{"formula": "amorphous In-Zn oxide (In:Zn = 1:1)", "case": "Zn atom (bonded to 5 O; 2.76 Å from the defect) at interstitial H (charge +1; as a hydroxyl; nearest metals Zn at 2.2 Å, Zn at 2.3 Å, In at 2.4 Å, Zn at 2.8 Å and In at 2.9 Å)", "xc": "HSE06 on r2SCAN geometries", "remark": "such values missed their lab check; a learned potential made the glass", "⁶⁷Zn quadrupole coupling C_Q (eQV_zz/h) [MHz]": -11.2}
{"formula": "SiH2(NEt2)2 adsorbed on bare CoSi2(111), ending in a Si-Co-Si trilayer", "case": "coverage 0.91 per nm², reacted: split into SiC8H21N2 (on Co and Si) and H (on Co), 1 Si-H bond opened", "xc": "vdW-DF2", "remark": "not checked against measurements; other products may be lower", "reactive adsorption energy E_ads vs. gas-phase adsorbate (more negative = stronger binding) [eV]": -0.79}
{"formula": "amorphous InGaZnO4 quenched at 270 K/ps", "case": "O atom (bonded to 3 In; 3.35 Å from the defect) at interstitial H (charge -1; as H on metal; nearest metals In at 1.7 Å, Zn at 3.0 Å, Ga at 3.2 Å, Zn at 3.4 Å and Zn at 3.5 Å)", "xc": "LAK on r2SCAN geometries", "remark": "such values missed their lab check; a learned potential made the glass; usually not the lowest form at this charge", "¹⁷O quadrupolar coupling constant C_Q [MHz]": 5.05}
{"formula": "the gas-phase reaction HfCl2(OH)2 → HfCl(OH)2 + Cl", "xc": "a collision-limit estimate on ωB97M-V//PBE0-D3(BJ)", "remark": "not checked against measurements", "log10(k∞,max/s⁻¹) at 200 °C": -40.0, "log10(k∞,max/s⁻¹) at 300 °C": -30.2, "log10(k∞,max/s⁻¹) at 400 °C": -23.2}
{"formula": "gas-phase reaction GaH2(hmds) → GaH2 + hmds", "case": "hmds: bis(trimethylsilyl)amido", "xc": "a collision-limit estimate on CCSD(T)//PBE0-D3(BJ)", "remark": "not checked against measurements", "log10(k∞,max/s⁻¹) at 200 °C": -26.7, "log10(k∞,max/s⁻¹) at 300 °C": -18.8, "log10(k∞,max/s⁻¹) at 400 °C": -13.2}
{"formula": "GaN", "sg": "P6_3mc", "case": "ordered alloy with indium at a site fraction x = 1/2 on the gallium sublattice, wurtzite phase, neutral P3m1 GaInN2 cell with complete (0001) layers of In, sheared on the (10-10) plane in the [-12-10] direction, remaining stresses relaxed to zero", "xc": "RPBE", "shear stress (true) at 1.4% applied shear strain [GPa]": 0.94, "shear stress (true) at 3.5% applied shear strain [GPa]": 2.34, "shear stress (true) at 7% applied shear strain [GPa]": 4.58, "shear stress (true) at 10.5% applied shear strain [GPa]": 6.60, "shear stress (true) at 14% applied shear strain [GPa]": 8.37, "shear stress (true) at 17.5% applied shear strain [GPa]": 9.80}
{"formula": "bare W(100)", "case": "one impact of a neutral 25 eV He atom, incident along the normal, on a line that passes 0.81 Å from W at the top and 1.67 Å from W 1.5 Å below the top, slab at 0 K, depths below the host's highest atom, negative above it", "xc": "r2SCAN molecular dynamics", "remark": "one trajectory, not a mean", "nearest-neighbor distance dNN of the projectile at 48 fs [Å]": 3.83}
{"formula": "the reaction Ta(NH)I* + H* → Ta(NH)* + HI* on N-terminated ε-TaN(10-11)", "xc": "r2SCAN+rVV10//rev-vdW-DF2", "remark": "the same calculation in rev-vdW-DF2 missed its lab check; only an estimate, as no saddle converged; the top lies below the separated reactants or products", "ΔE‡ from the separately adsorbed reactants [eV]": 2.37}
{"formula": "COOH* → CO* + OH* on Si-terminated C54-TiSi2(111)", "xc": "RPBE//rev-vdW-DF2", "energy barrier for the surface reaction from the adsorbed initial state [eV]": 0.61}
{"formula": "Hf0.5Zr0.5O2 in the tetragonal P42/nmc phase", "case": "-3% biaxial strain relative to the polar phase's (001) plane, lowest-energy orientation for this phase, one Hf16Zr16O64 SQS cell", "xc": "r2SCAN", "remark": "not checked against measurements", "direction-averaged optical permittivity": 4.90}
{"formula": "decomposition of an adsorbed C6 chain to adsorbed CCCCC and a carbon adatom on silicon-terminated NiSi2(111)", "case": "chain-C6: a chain of bare carbon atoms", "xc": "harmonic transition-state theory on r2SCAN+rVV10//rev-vdW-DF2", "remark": "the same calculation in rev-vdW-DF2 missed its lab check on barriers; the surface itself rearranges; no saddle, and the path may rise further", "log₁₀ of the forward rate constant kf (s⁻¹) at 200 °C": -4.7, "log₁₀ of the forward rate constant kf (s⁻¹) at 300 °C": -1.1, "log₁₀ of the forward rate constant kf (s⁻¹) at 400 °C": 1.4, "common logarithm of the rate constant of the back reaction in s⁻¹ per site, at 300 °C and unit coverages": 13.1}
{"formula": "freestanding (-101)-oriented monoclinic ZrO2 (P21/c) thin film with a thickness of 8 cation layers", "case": "with 1 × (3 O → 2 N) substitution on each surface per 35 Å² cell", "xc": "r2SCAN+rVV10", "remark": "not checked against measurements", "average bond distance in metal layer 1 counting inward from the surface (mean of top and bottom) [Å]": 2.054, "average bond distance in metal layer 2 counting inward from the surface (mean of top and bottom) [Å]": 2.157, "average bond distance in metal layer 3 counting inward from the surface (mean of top and bottom) [Å]": 2.173, "average bond distance in metal layer 4 counting inward from the surface (mean of top and bottom) [Å]": 2.148}